SevenNet-0 (machine-learned potential) gives H6KMnNa (#216) (remark: doubtful: the cell and its end members may not have kept one structure) a ΔE_mix vs. Fm-3m K2MnH6 and Fm-3m Na2MnH6 of 13.26 meV/atom.